When quadruple perovskite LaCu₃Fe₄O₁₂ is calculated with DFT (r2SCAN), the AFM ordering temperature (TN) is 566 K, the mean-field critical temperature is 781 K, the Curie-Weiss temperature θCW is -806 K, the magnon energy bandwidth is 92 meV and the speed of the fastest magnons is 29 km s⁻¹. In experiments on it, the Néel temperature is 370 K (perovskite, approximate).
When Rb2VCl4F (P4/mmm) is calculated with r2SCAN+U+rVV10, the AFM ordering temperature (TN) is 7.1 K, the mean-field critical temperature is 29 K, the Curie-Weiss temperature θCW is -29 K, the magnon energy bandwidth is 7.6 meV and the speed of the fastest magnons is 4.5 km s⁻¹.
We ran DFT (r2SCAN) on Zn₂InCr₃S₈ (R3̄m) and found that its AFM ordering temperature (TN) is 86 K, its mean-field critical temperature is 138 K, its Curie-Weiss temperature θCW is 71 K, its magnon energy bandwidth is 39 meV, its speed of the fastest magnons is 5.2 km s⁻¹ and its smallest spin wave velocity is 3.1 km s⁻¹.
When Li2Tl2NiF6 (R-3m) is calculated with r2SCAN+U, the AFM ordering temperature (TN) is 0.67 K, the mean-field critical temperature is 1.1 K, the Curie-Weiss temperature θCW is -2.1 K, the magnon energy bandwidth is 0.42 meV, the speed of the fastest magnons is 0.34 km s⁻¹ and the smallest spin wave velocity is 0.07 km s⁻¹.